Computed values

When Al₂Ga₃PSb₄ (space group #160) is calculated with SevenNet-l3i5 (machine-learned potential), the shear modulus (VRH average) is 19.83 GPa, the aggregate Young's modulus Y (VRH) is 52.01 GPa, the elastic stiffness c11 is 71.40 GPa, the elastic stiffness c12 is 31.51 GPa, the elastic stiffness c13 is 30.93 GPa and the elastic stiffness c33 is 85.44 GPa.
We ran PBEsol on SnAgSiAs₃ (space group #1) and found that its shear modulus (VRH average) is 25.68 GPa, its aggregate Young's modulus Y (VRH) is 67.94 GPa, its Γ-point frequency of the computational cell's topmost phonon branch is 398.5 cm^-1, its ΔE_mix vs. Cc AgSn₂As₃ and Cc AgSi₂As₃ is -0.043 meV per atom, its polycrystalline Poisson's ratio ν (Hill average) is 0.323 and its v_L (polycrystal) is 4.257 km s⁻¹.
When NiCu8 (space group I4/mmm) is calculated with MEAM (force field), the shear modulus (VRH average) is 55.59 GPa, the aggregate Young's modulus Y (VRH) is 148.1 GPa, the elastic stiffness c11 is 244.4 GPa, the elastic stiffness c12 is 69.97 GPa, the elastic stiffness c13 is 127.9 GPa and the elastic stiffness c33 is 185.1 GPa.
We ran PBEsol on RbSrCl₃ (rubidium strontium chloride) (space group #62) and found that its shear modulus (VRH average) is 8.26 GPa, its aggregate Young's modulus Y (VRH) is 21.96 GPa, its polycrystalline Poisson's ratio ν (Hill average) is 0.330, its v_L (polycrystal) is 3.376 km s⁻¹ and its transverse wave speed c_T in a polycrystalline solid is 1.702 km s⁻¹.
We ran SevenNet-l3i5 (machine-learned potential) on In₂Na₂AsP (space group #2) and found that its shear modulus (VRH average) is 10.69 GPa, its aggregate Young's modulus Y (VRH) is 27.94 GPa, its Γ-point frequency of the computational cell's topmost phonon branch is 236.2 cm^-1, its ΔE_mix vs. C2/m NaInP and C2/m NaInAs is -3.023 meV per atom, its polycrystalline Poisson's ratio ν (Hill average) is 0.307 and its v_L (polycrystal) is 3.140 km s⁻¹.
We ran PET-OMat-S (machine-learned potential) on Hf₄Ti₂PdSb (hafnium titanium palladium antimonide) (space group #6) and found that its shear modulus (VRH average) is 49.83 GPa, its aggregate Young's modulus Y (VRH) is 130.4 GPa, its Γ-point frequency of the computational cell's topmost phonon branch is 271.4 cm^-1, its ΔE_mix vs. Pm3̄ Ti₆PdSb and Pm3̄ Hf₆PdSb is 17.69 meV per atom, its polycrystalline Poisson's ratio ν (Hill average) is 0.308 and its v_L (polycrystal) is 4.046 km s⁻¹.
When HfTa₄C₄ (hafnium tantalum carbide) (space group #87) is calculated with PET-OMAD-S (machine-learned potential), the shear modulus (VRH average) is 135.0 GPa, the aggregate Young's modulus Y (VRH) is 340.9 GPa, the elastic stiffness c11 is 445.4 GPa, the elastic stiffness c12 is 127.9 GPa, the elastic stiffness c13 is 111.4 GPa and the elastic stiffness c33 is 571.7 GPa.
We ran PBEsol on Rb2VCl3F (space group Immm) (remark: not the ground state) and found that its shear modulus (VRH average) is 13.32 GPa, its aggregate Young's modulus Y (VRH) is 34.85 GPa, its max. atomic spin moment m_s is 2.316 μ_B, its polycrystalline Poisson's ratio ν (Hill average) is 0.308, its v_L (polycrystal) is 3.756 km s⁻¹ and its transverse wave speed c_T in a polycrystalline solid is 1.980 km s⁻¹.
We ran PET-OMAD-S (machine-learned potential) on intermetallic Hf₃RuCu₂ (space group #123) and found that its shear modulus (VRH average) is 55.46 GPa, its aggregate Young's modulus Y (VRH) is 147.2 GPa, its elastic stiffness c11 is 219.8 GPa, its elastic stiffness c12 is 105.5 GPa, its elastic stiffness c13 is 111.4 GPa and its elastic stiffness c33 is 185.6 GPa.
When La₄SnPb₃O₄ (lanthanum tin lead oxide) (space group #107) is calculated with SevenNet-0 (machine-learned potential), the shear modulus (VRH average) is 15.01 GPa, the aggregate Young's modulus Y (VRH) is 41.03 GPa, the Γ-point frequency of the computational cell's topmost phonon branch is 418.7 cm^-1, the ΔE_mix vs. P4/nmm LaSnO and P4/nmm LaPbO is 6.404 meV per atom, the polycrystalline Poisson's ratio ν (Hill average) is 0.366 and the v_L (polycrystal) is 3.068 km s⁻¹.
When MgVO₃ (magnesium vanadium oxide) (space group #63) is calculated with MACE-MPA-0+D3(BJ) (machine-learned potential), the shear modulus (VRH average) is 31.33 GPa, the aggregate Young's modulus Y (VRH) is 85.50 GPa and the polycrystalline Poisson's ratio ν (Hill average) is 0.364.
We ran r2SCAN on Rb₂InBr₅ (rubidium indium bromide) (space group #123) and found that its shear modulus (VRH average) is 3.17 GPa, its aggregate Young's modulus Y (VRH) is 8.73 GPa, its elastic stiffness c11 is 24.22 GPa, its elastic stiffness c12 is 1.88 GPa, its elastic stiffness c13 is 4.38 GPa and its elastic stiffness c33 is 41.77 GPa.
When Ba₂H₂BrCl₃ (space group #6) is calculated with PBEsol, the shear modulus (VRH average) is 11.55 GPa, the aggregate Young's modulus Y (VRH) is 30.96 GPa, the Γ-point frequency of the computational cell's topmost phonon branch is 4119 cm^-1, the ΔE_mix vs. P2/m BaHBr₂ and P2/m BaHCl₂ is 7.181 meV per atom, the polycrystalline Poisson's ratio ν (Hill average) is 0.340 and the v_L (polycrystal) is 3.507 km s⁻¹.
We ran HSE06 on ZnCdSn₂O₆ (zinc cadmium tin oxide) (space group #146) and found that its shear modulus (VRH average) is 82.89 GPa, its aggregate Young's modulus Y (VRH) is 216.9 GPa, its ΔE_mix vs. R3c CdSnO₃ and R3c ZnSnO₃ is 13.95 meV per atom, its polycrystalline Poisson's ratio ν (Hill average) is 0.308, its v_L (polycrystal) is 6.451 km s⁻¹ and its transverse wave speed c_T in a polycrystalline solid is 3.398 km s⁻¹.
When intermetallic Co₂Cu₅ (space group #71) is calculated with PET-OMat-S (machine-learned potential), the shear modulus (VRH average) is 59.26 GPa, the aggregate Young's modulus Y (VRH) is 157.8 GPa, the polycrystalline Poisson's ratio ν (Hill average) is 0.331, the v_L (polycrystal) is 5.124 km s⁻¹, the transverse wave speed c_T in a polycrystalline solid is 2.573 km s⁻¹ and the Debye temperature Θ_D from the average sound velocity is 380.1 K.
When intermetallic Ni₅Sn (space group #65) is calculated with MACE-MPA-0 (machine-learned potential), the shear modulus (VRH average) is 72.76 GPa, the aggregate Young's modulus Y (VRH) is 191.3 GPa, the polycrystalline Poisson's ratio ν (Hill average) is 0.315, the v_L (polycrystal) is 5.378 km s⁻¹, the transverse wave speed c_T in a polycrystalline solid is 2.796 km s⁻¹ and the Debye temperature Θ_D from the average sound velocity is 404.0 K.